First-principles data

Q: What does HSE06 give for monoclinic HfNbSi2O7 (space group C2)?
A: The enthalpy of formation is -2.7 eV/atom.

Task: estimate the HSE06 result for cubic MgRuIrGe (space group F-43m).
Answer: enthalpy of formation -0.5 eV/atom

Task: estimate the revTPSS result for orthorhombic W2CrMo3 (space group Amm2) (remark: doubtful: it includes the strain energy of another functional's geometry).
Answer: enthalpy of formation 0.1 eV/atom

Task: estimate the rMS-RPBEl result for tetragonal Ti2NbSi2 (space group P4/mbm).
Answer: enthalpy of formation -0.8 eV/atom

Task: estimate the r2SCAN result for rhombohedral LiRuCl6 (space group R-3) (remark: not the ground state).
Answer: enthalpy of formation -1.0 eV/atom

Q: What does mBEEF give for orthorhombic FrAg4Br5 (space group Immm)?
A: The enthalpy of formation is -0.7 eV/atom.

Q: What does r2SCAN+D3(BJ)+SOC give for orthorhombic TiMo2VSi4 (space group Pmm2) (remark: doubtful: it includes the strain energy of another functional's geometry)?
A: The enthalpy of formation is -0.3 eV/atom.

Q: What does rVV10 give for tetragonal LaMnAs (space group P4/nmm)?
A: The enthalpy of formation is -0.6 eV/atom.